{"compound": "tetragonal SrRuIrP2", "space_group": "No. 119", "method": "r²SCAN", "electron occupation of the 4d subshell per ruthenium atom": 7.3, "band center ε_4d − E_F of occupied Ru states [eV]": -3.21, "electron occupation of the 5d subshell per iridium atom": 7.9, "band center ε_5d − E_F of occupied Ir states [eV]": -4.06, "electron occupation of the 3p subshell per phosphorus atom": 3.7, "band center ε_3p − E_F of occupied P states [eV]": -4.94}
{"compound": "tetragonal LaMnNiGe2", "space_group": "No. 119", "method": "r²SCAN", "electron occupation of the 5d subshell per lanthanum atom": 2.3, "band center ε_5d − E_F of occupied La states [eV]": -2.63, "electron occupation of the 4f subshell per lanthanum atom": 0.2, "band center ε_4f − E_F of occupied La states [eV]": -1.89, "electron occupation of the 3d subshell per manganese atom": 5.6, "band center ε_3d − E_F of occupied Mn states [eV]": -3.13}